First-principles data

We ran r2SCAN shifted to the HSE06 gap on K2SrF6 (#2) and found that its refractive index n (λ → ∞) is 1.72, its ε_inf is 2.95, its real part of the complex refractive index at 589 nm is 1.88, its long-wavelength birefringence is 0.818, its optical birefringence at 589 nm is 1.162 and its direct optical absorption onset E_onset at 1 μm⁻¹ is 3.37 eV. We ran r2SCAN+rVV10 shifted to the HSE06 gap on C6H16Cl2N2O3 (#4) and found that its refractive index n (λ → ∞) is 1.63, its ε_inf is 2.65, its real part of the complex refractive index at 589 nm is 1.64, its long-wavelength birefringence is 0.038, its optical birefringence at 589 nm is 0.040 and its reciprocal dispersive power is 64. We ran r2SCAN+rVV10 shifted to the HSE06 gap on C22H20N6O10Zn (P-1) and found that its refractive index n (λ → ∞) is 1.83, its ε_inf is 3.33, its real part of the complex refractive index at 589 nm is 1.91, its long-wavelength birefringence is 0.581, its optical birefringence at 589 nm is 0.719 and its reciprocal dispersive power is 11. When RbNaCuBr4 (#2) is calculated with r2SCAN+rVV10 shifted to the HSE06 gap, the refractive index n (λ → ∞) is 2.02, the ε_inf is 4.07, the real part of the complex refractive index at 589 nm is 2.21, the long-wavelength birefringence is 0.514, the optical birefringence at 589 nm is 1.200 and the direct optical absorption onset E_onset at 1 μm⁻¹ is 1.85 eV. We ran r2SCAN shifted to the HSE06 gap on BiScMoO6 (#163) and found that its refractive index n (λ → ∞) is 2.54, its ε_inf is 6.45, its real part of the complex refractive index at 589 nm is 2.80, its long-wavelength birefringence is 0.013, its optical birefringence at 589 nm is 0.005 and its direct optical absorption onset E_onset at 1 μm⁻¹ is 2.36 eV. When SeO2 (#135) is calculated with r2SCAN+rVV10 shifted to the HSE06 gap, the refractive index n (λ → ∞) is 1.98, the ε_inf is 3.93, the real part of the complex refractive index at 589 nm is 2.03, the long-wavelength birefringence is 0.093, the optical birefringence at 589 nm is 0.104 and the reciprocal dispersive power is 30. Experimentally, it has a refractive index of 1.76 (at 589 nm) and a size of the birefringence of 0.03 (at 589 nm). When Hg2GeS4 (#82) is calculated with r2SCAN shifted to the HSE06 gap, the refractive index n (λ → ∞) is 2.62, the ε_inf is 6.86, the real part of the complex refractive index at 589 nm is 2.99, the long-wavelength birefringence is 0.064, the optical birefringence at 589 nm is 0.083 and the direct optical absorption onset E_onset at 1 μm⁻¹ is 2.04 eV. We ran r2SCAN+U shifted to the HSE06 gap on MnReF6 (#148) and found that its refractive index n (λ → ∞) is 1.58, its ε_inf is 2.49, its real part of the complex refractive index at 589 nm is 1.60, its long-wavelength birefringence is 0.015, its optical birefringence at 589 nm is 0.017 and its reciprocal dispersive power is 42. When Zr2FeNiSb2 (#122) is calculated with r2SCAN shifted to the HSE06 gap, the refractive index n (λ → ∞) is 4.16, the ε_inf is 17.3, the real part of the complex refractive index at 589 nm is 5.90, the long-wavelength birefringence is 0.039, the optical birefringence at 589 nm is 0.264 and the direct optical absorption onset E_onset at 1 μm⁻¹ is 1.70 eV. When RbGdMnS3 (#63) is calculated with r2SCAN+rVV10 shifted to the HSE06 gap, the refractive index n (λ → ∞) is 2.17, the ε_inf is 4.71, the real part of the complex refractive index at 589 nm is 2.28, the long-wavelength birefringence is 0.184, the optical birefringence at 589 nm is 0.242 and the reciprocal dispersive power is 14. We ran r2SCAN shifted to the HSE06 gap+SOC on CdScNpO6 (P-31c) and found that its refractive index n (λ → ∞) is 2.17, its ε_inf is 4.72, its real part of the complex refractive index at 589 nm is 2.28, its long-wavelength birefringence is 0.190, its optical birefringence at 589 nm is 0.217 and its direct optical absorption onset E_onset at 1 μm⁻¹ is 2.73 eV. When CsTcF5 (#74) is calculated with r2SCAN shifted to the HSE06 gap, the refractive index n (λ → ∞) is 1.53, the ε_inf is 2.34, the real part of the complex refractive index at 589 nm is 1.55, the long-wavelength birefringence is 0.034, the optical birefringence at 589 nm is 0.030 and the reciprocal dispersive power is 42. We ran r2SCAN shifted to the HSE06 gap on CsRaSiO3(OH) (P21) and found that its refractive index n (λ → ∞) is 1.69, its ε_inf is 2.85, its real part of the complex refractive index at 589 nm is 1.71, its long-wavelength birefringence is 0.003, its optical birefringence at 589 nm is 0.003 and its reciprocal dispersive power is 57. We ran r2SCAN shifted to the HSE06 gap on Sr5Ru2N7 (P-1) and found that its refractive index n (λ → ∞) is 2.91, its ε_inf is 8.46, its real part of the complex refractive index at 589 nm is 2.74, its long-wavelength birefringence is 0.435, its optical birefringence at 589 nm is 0.805 and its direct optical absorption onset E_onset at 1 μm⁻¹ is 1.44 eV. When RbNa2Ag3Sb2 (#166) is calculated with r2SCAN+rVV10 shifted to the HSE06 gap, the refractive index n (λ → ∞) is 3.37, the ε_inf is 11.4, the real part of the complex refractive index at 589 nm is 4.62, the long-wavelength birefringence is 0.007, the optical birefringence at 589 nm is 1.037 and the direct optical absorption onset E_onset at 1 μm⁻¹ is 1.01 eV. We ran r2SCAN+rVV10 shifted to the HSE06 gap on NaSmSe2 (R-3m) and found that its refractive index n (λ → ∞) is 2.38, its ε_inf is 5.67, its real part of the complex refractive index at 589 nm is 2.55, its long-wavelength birefringence is 0.134, its optical birefringence at 589 nm is 0.181 and its direct optical absorption onset E_onset at 1 μm⁻¹ is 3.44 eV. We ran r2SCAN+rVV10 shifted to the HSE06 gap on C30H48O (#1) and found that its refractive index n (λ → ∞) is 1.64, its ε_inf is 2.70, its real part of the complex refractive index at 589 nm is 1.66, its long-wavelength birefringence is 0.027, its optical birefringence at 589 nm is 0.031 and its reciprocal dispersive power is 59. When Fr3(B12H12)Cl (R-3m) is calculated with r2SCAN shifted to the HSE06 gap, the refractive index n (λ → ∞) is 1.76, the ε_inf is 3.10, the real part of the complex refractive index at 589 nm is 1.78, the long-wavelength birefringence is 0.003, the optical birefringence at 589 nm is 0.003 and the reciprocal dispersive power is 44. We ran r2SCAN+rVV10 shifted to the HSE06 gap on TlYSnBr6 (#163) and found that its refractive index n (λ → ∞) is 2.05, its ε_inf is 4.18, its real part of the complex refractive index at 589 nm is 2.14, its long-wavelength birefringence is 0.057, its optical birefringence at 589 nm is 0.071 and its reciprocal dispersive power is 14. We ran r2SCAN+rVV10 shifted to the HSE06 gap on UHICl (#160) and found that its refractive index n (λ → ∞) is 2.22, its ε_inf is 4.92, its real part of the complex refractive index at 589 nm is 2.40, its long-wavelength birefringence is 0.168, its optical birefringence at 589 nm is 0.335 and its direct optical absorption onset E_onset at 1 μm⁻¹ is 2.32 eV. We ran r2SCAN+rVV10 shifted to the HSE06 gap on Rb3Ba2NpTe6 (#12) and found that its refractive index n (λ → ∞) is 2.77, its ε_inf is 7.66, its real part of the complex refractive index at 589 nm is 2.38, its long-wavelength birefringence is 0.222, its optical birefringence at 589 nm is 0.807 and its direct optical absorption onset E_onset at 1 μm⁻¹ is 0.68 eV. When LuSbI6 (#5) is calculated with r2SCAN+rVV10 shifted to the HSE06 gap, the refractive index n (λ → ∞) is 2.42, the ε_inf is 5.85, the real part of the complex refractive index at 589 nm is 2.65, the long-wavelength birefringence is 0.073, the optical birefringence at 589 nm is 0.113 and the reciprocal dispersive power is 7.1. We ran r2SCAN+rVV10 shifted to the HSE06 gap on RbSiHSe3 (#12) and found that its refractive index n (λ → ∞) is 2.24, its ε_inf is 5.02, its real part of the complex refractive index at 589 nm is 2.36, its long-wavelength birefringence is 0.251, its optical birefringence at 589 nm is 0.305 and its direct optical absorption onset E_onset at 1 μm⁻¹ is 3.26 eV. We ran r2SCAN shifted to the HSE06 gap on SrBi2IrO6 (#14) and found that its refractive index n (λ → ∞) is 2.58, its ε_inf is 6.66, its real part of the complex refractive index at 589 nm is 2.47, its long-wavelength birefringence is 0.205, its optical birefringence at 589 nm is 0.663 and its direct optical absorption onset E_onset at 1 μm⁻¹ is 1.40 eV.